## HfZrN$_2$ (P$\bar{3}$m1), Bi$_{\mathrm{Hf}}$ center, 1-in-8 replacement
DFT (PBEsol) results
density of states within about 0.4 eV of the Fermi level: 0.258 states/eV per atom

## Ta3NbV2N6 (P3)
DFT (PBE) results
density of states within about 0.4 eV of the Fermi level: 0.198 states/eV per atom
energy of mixing from TaNbN2 and TaVN2 in the P31m structure: 1.778 meV/atom

## filled skutterudite LaFe$_4$P$_{12}$
DFT (PBE) results
density of states within about 0.4 eV of the Fermi level: 0.290 states/eV per atom

## Cu3Au-type Pt$_3$Zn, Au$_{\mathrm{Pt}}$ center, 1-in-24 replacement
DFT (PBEsol) results
density of states within about 0.4 eV of the Fermi level: 0.753 states/eV per atom

## Cu2Sb-type MnAlGe (P4/nmm), Si$_{\mathrm{Ge}}$ center, Si doping level: 25%
revTPSS results
density of states within about 0.4 eV of the Fermi level: 0.429 states/eV per atom
spin polarisation near the Fermi level: -15.63 %
net spin moment of the cell: 7.866 μB
largest spin moment on one atom: 1.968 μB

## LaB$_5$C (P4mm), Si$_{\mathrm{C}}$ center, 1-in-4 replacement
DFT-LDA results
density of states within about 0.4 eV of the Fermi level: 0.225 states/eV per atom

## Co$_3$Ni$_5$Ge$_5$Si$_3$ (Pm)
r2SCAN meta-GGA results
density of states within about 0.4 eV of the Fermi level: 0.313 states/eV per atom

## MoSi2-type Hf$_2$Cu (I4/mmm), neutral O$_{\mathrm{i}}$ center, simulation box of 27 atoms
DFT (PBE) results
density of states within about 0.4 eV of the Fermi level: 0.583 states/eV per atom

## Mg (Fm$\bar{3}$m)
DFT (PBE) results
remark: doubtful: the k-mesh, or the interpolation on it, may be too coarse
density of states within about 0.4 eV of the Fermi level: 0.437 states/eV per atom

## Sn4As3 (R-3m)
r2SCAN meta-GGA results
density of states within about 0.4 eV of the Fermi level: 0.279 states/eV per atom

## Cu$_5$Al$_3$ (C2/m), Zn$_{\mathrm{Cu}}$ center (next to 2 Al and 10 Cu), 1-in-15 replacement
DFT (PBEsol) results
density of states within about 0.4 eV of the Fermi level: 0.290 states/eV per atom

## NiPt$_3$Si$_4$ (I4mm), neutral V$_{\mathrm{Pt}}$ center (10-fold site), simulation box of 32 atoms
r2SCAN meta-GGA results
density of states within about 0.4 eV of the Fermi level: 0.277 states/eV per atom

## SrCu$_4$As$_2$ (R$\bar{3}$m), K$_{\mathrm{Sr}}$ center, 1-in-4 replacement
r2SCAN meta-GGA results
density of states within about 0.4 eV of the Fermi level: 0.202 states/eV per atom

## FeSb3 (Im-3)
DFT (PBEsol) results
density of states within about 0.4 eV of the Fermi level: 0.750 states/eV per atom
spin polarisation near the Fermi level: -65.28 %
largest spin moment on one atom: 0.965 μB

## HfNbTi$_2$O$_8$ (Pmmm)
LAK results
density of states within about 0.4 eV of the Fermi level: 0.369 states/eV per atom

## Ta$_3$NbSi$_4$C$_8$ (I$\bar{4}$m2)
DFT (PBE) results
density of states within about 0.4 eV of the Fermi level: 0.515 states/eV per atom

## CrMo (Pm$\bar{3}$m)
r2SCAN meta-GGA results
remark: doubtful
density of states within about 0.4 eV of the Fermi level: 0.607 states/eV per atom
Drude plasma energy (mean over directions): 5.487 eV
resistivity times mean free path, ρλ (mean over directions): 11.16 10⁻¹⁶ Ω m²

## VSi$_3$C$_4$ (P3m1)
r2SCAN meta-GGA results
density of states within about 0.4 eV of the Fermi level: 0.190 states/eV per atom
spin polarisation near the Fermi level: 41.72 %
largest spin moment on one atom: 0.630 μB

## ZrTi3Si8 (Amm2), neutral Ti vacancy (site 2 of 2), 36-atom cell
DFT (PBEsol) results
density of states within about 0.4 eV of the Fermi level: 0.269 states/eV per atom

## orthorhombic PtSi (Pnma), neutral N interstitial, 32-atom cell
r2SCAN meta-GGA results
density of states within about 0.4 eV of the Fermi level: 0.199 states/eV per atom

## Zr$_6$CN$_5$ (P2/m), neutral V$_{\mathrm{Zr}}$ center (site 2 of 4), simulation box of 24 atoms
r2SCAN meta-GGA results
density of states within about 0.4 eV of the Fermi level: 0.231 states/eV per atom

## RuCo2NiSi8 (P2/m)
DFT (PBEsol) results
density of states within about 0.4 eV of the Fermi level: 0.359 states/eV per atom

## half-Heusler LiInSn (F-43m), Ge substituting for In, 1 in 8
DFT (PBEsol) results
density of states within about 0.4 eV of the Fermi level: 0.198 states/eV per atom

## Au$_4$Zn$_3$Cd (R$\bar{3}$m)
DFT (PBE) results
density of states within about 0.4 eV of the Fermi level: 0.297 states/eV per atom